r2SCAN+rVV10 gives an unsupported (001) nanosheet comprising 6 cationic layers of orthorhombic Pbcn-Hf$_{0.5}$Zr$_{0.5}$O$_2$ (orientation given in the axes of a 5.0 × 5.7 × 5.2 Å cell, Hf planes alternating with Zr planes, both faces clean) (remark: not checked against measurements; the k-mesh can miss a band edge) an ionization energy averaged over both surfaces of 6.85 eV, an electron affinity averaged over both surfaces of 2.75 eV and a calculated band gap E$_g$ (counting any surface states) of 4.10 eV.
r2SCAN+rVV10 gives a free-standing (001) film of 6 cation layers cut from polar orthorhombic (Pca21) HfO2 (polar axis c, 1×2 cell, with 2 × (OH⁻ added on the positive face and H⁺ added on the negative face), doped with 1 N for O and 1 F for O per 52 Å² cell, dopants in the middle layers) (remark: not checked against measurements; sensitive to the arrangement of H; the k-mesh can miss a band edge) an ionization potential of the positively poled surface of 6.15 eV, an ionization potential of the negatively polarized surface of 5.35 eV, an electron affinity E$_{vac}$ − E$_C$ on the side with positive bound polarization charge of 2.46 eV, a P− surface electron affinity of 1.65 eV and a calculated band gap E$_g$ (counting any surface states) of 3.70 eV.
one-shot HSE06 on r2SCAN+rVV10 orbitals and geometries predicts that a free-standing (101) slab of tetragonal (P42/nmc) ZrO$_2$ with 5 cation layers (top and bottom surfaces each with 1 NH$_3$ added per 45 Å², Miller indices of the 3.6 × 3.6 × 5.2 Å cell) (remark: this method missed its lab check; sensitive to the arrangement of H; the k-mesh can miss a band edge) has an ionization energy (IE) from the bulk VBM to the mean vacuum level of the two faces of 6.86 eV.